Simulation summary

When B on Si's site next to C on N's site in β-Si3N4 (space group P63/m) (charge +2, on the N site with 3 Si at 1.73 Å) is calculated with r²SCAN (remark: such values missed their lab check), the initial-state N 1s core-level binding energy shift relative to the pristine crystal for an atom 1.9 Å from the defect center is 1.74 eV, the initial-state N 1s core-level binding energy shift relative to the pristine crystal for an atom 2.0 Å from the defect center is 1.39 eV, the initial-state N 1s core-level binding energy shift relative to the pristine crystal for an atom 2.2 Å from the defect center is 3.60 eV, the initial-state N 1s core-level binding energy shift relative to the pristine crystal for an atom 2.3 Å from the defect center is 1.11 eV, the initial-state Si 2p core-level binding energy shift relative to the pristine crystal for an atom 2.5 Å from the defect center is 0.89 eV and the initial-state Si 2p core-level binding energy shift relative to the pristine crystal for an atom 2.7 Å from the defect center is 0.79 eV.